DFT results

Crystal; Symmetry; System; Method; Remark; Result
BaSr; P-3m1; (10-10) surface, 11.0 Å film; LDA; doubtful; density of states within about 0.2 eV of the Fermi energy 1.888 states/eV per atom
MnFe₇; Cmmm; (010)-oriented surface, slab thickness = 7.9 Å; PBEsol; -; "density of states within about 0.2 eV of the Fermi energy 1.247 states/eV per atom; spin polarization ratio near the Fermi energy 22.04 %; highest spin moment of any atom 2.485 μB"
Pd₂AuCuSn₄; P-3m1; -; PBEsol; doubtful; density of states within about 0.2 eV of the Fermi energy 0.377 states/eV per atom
TiPt₂Al; P4/mmm; (110)-oriented surface, slab thickness = 4.0 Å; HSE06; -; density of states within about 0.2 eV of the Fermi energy 0.471 states/eV per atom